Ag2AlO4Sc [P2/c], 2/2 superlattice by HSE06 → atomic volume 12 Å³/atom